First-principles data

Sn₃S₂Se₂Te₂ in P3m1 / DFT (LDA) / density of states within about 0.2 eV of the Fermi level 0.323 states/eV per atom
NiPdZn₂As₂ in P4̄m2, +0.75% [100] uniaxial strain / DFT (PBEsol) / density of states within about 0.2 eV of the Fermi level 0.341 states/eV per atom / energy relative to the unstrained cell 0.050 meV/atom / uniaxial stress, positive in tension 0.305 GPa
CaNbNO2 in P4mm / hybrid DFT (HSE06) / density 4.354 g/cm³ / mean distance to the nearest neighbour 1.996 Å / lattice constant a 3.813 Å / lattice constant c 4.695 Å / mean distance from the Ca site to its 8 nearest neighbours 2.627 Å
Mg₃HgS₃Te in Pmm2 / DFT (r2SCAN) / lattice constant a 4.221 Å / lattice constant b 4.229 Å / lattice constant c 11.53 Å / density 4.014 g/cm³ / mean distance to the nearest neighbour 2.519 Å
AgAuCd₂Ga₂Te₆ in P1 / SOGGA / formation energy -0.2 eV per atom
LiAgAl₂Te₃Se in Cm / DFT (r2SCAN) / highest zone-centre vibration of the computed cell 374.6 cm⁻¹ / energy of mixing from LiAgAl2Se4 and LiAgAl2Te4 in the I-42m structure 8.916 meV/atom
AlSiCN in P3m1, -2.4% [112̄0] uniaxial strain / DFT (PBEsol) / energy relative to the unstrained cell 7.878 meV/atom / uniaxial stress, positive in tension -10.13 GPa
Ag₄Li₂InGa in P4/mmm / hybrid DFT (HSE06) / formation energy -0.2 eV per atom
BaPbBO₃Br in P3, +2.4% biaxial strain parallel to (0001), zero out-of-plane strain / DFT (PBEsol) / energy relative to the unstrained cell 7.125 meV/atom / mean in-plane stress, positive in tension 2.041 GPa
WGe in P2₁3, -4.5% strain along [111], no Poisson relaxation / SevenNet-l3i5 (machine-learned potential) / lowest optical phonon at the zone centre (negative if imaginary) 66.76 cm⁻¹
Mg₂Si₂As₃P in C2 / DFT (PBEsol) / bulk modulus 66 GPa
SrCa2NSb in P4/mmm / hybrid DFT (HSE06) (remark: without LO-TO splitting) / highest zone-center phonon frequency 321 cm⁻¹